Calculations on the gas-phase abstraction SiH2I2 + Br → SiHI2 + HBr with transition-state theory with Eckart tunneling on PBE0-D3(BJ)//ωB97X-D3(BJ) (remark: overstated, as the saddle lies below the reactants) yield a log10 of the rate constant in cm³ molecule⁻¹ s⁻¹ (100 °C, high-pressure limit) of -9.6, a log10 of the rate constant in cm³ molecule⁻¹ s⁻¹ (200 °C, high-pressure limit) of -9.5, a log10 of the rate constant in cm³ molecule⁻¹ s⁻¹ (300 °C, high-pressure limit) of -9.5 and a log10 of the rate constant in cm³ molecule⁻¹ s⁻¹ (400 °C, high-pressure limit) of -9.5.